Computed values

crystal, system, theory, remark, result
"freestanding HfO2 membrane with (111) faces and 8 cation layers, derived from the monoclinic P21/c polymorph", bare, r2SCAN+rVV10, not checked against measurements, "average net cation charge from Bader analysis in cation layer 1 from the surface, mean of both surfaces 2.62 e; average net cation charge from Bader analysis in cation layer 2 from the surface, mean of both surfaces 2.65 e; average net cation charge from Bader analysis in cation layer 3 from the surface, mean of both surfaces 2.65 e; average net cation charge from Bader analysis in cation layer 4 from the surface, mean of both surfaces 2.65 e"
"freestanding Hf0.5Zr0.5O2 membrane with (011) faces and 7 cation layers, derived from the monoclinic P21/c polymorph", "Hf and Zr in alternate planes, bare", r2SCAN+rVV10, not checked against measurements, "avg. cation Bader charge, cation layer no. 1 from higher-vacuum-level surface 2.57 e; avg. cation Bader charge, cation layer no. 2 from higher-vacuum-level surface 2.65 e; avg. cation Bader charge, cation layer no. 3 from higher-vacuum-level surface 2.66 e; avg. cation Bader charge, cation layer no. 4 from higher-vacuum-level surface 2.66 e; avg. cation Bader charge, cation layer no. 5 from higher-vacuum-level surface 2.66 e; avg. cation Bader charge, cation layer no. 6 from higher-vacuum-level surface 2.65 e"
isolated slab with 6 metal-atom layers built from bulk P42/nmc ZrO2 in the (001) orientation, "indexed on a 3.6 × 3.6 × 5.2 Å cell, with 1 H2O taken up on each face per 26 Å² cell", r2SCAN+rVV10, "not checked against measurements; the film left that phase as it relaxed, and what it became depends on the search", "average net cation charge from Bader analysis in cation layer 1 from the surface, mean of both surfaces 2.66 e; average net cation charge from Bader analysis in cation layer 2 from the surface, mean of both surfaces 2.68 e; average net cation charge from Bader analysis in cation layer 3 from the surface, mean of both surfaces 2.68 e"